Compound, Case, Functional, Remark, ¹⁷O quadrupole coupling constant (C_Q) [MHz]
amorphous indium zinc oxide with an atomic In:Zn ratio of 1:5, "O atom (bonded to 1 In and 3 Zn at 1.95 to 2.22 Å), defect-free, quenched sample 2", HSE06 on r2SCAN geometries, such values missed their lab check; a learned potential made the glass, 2.22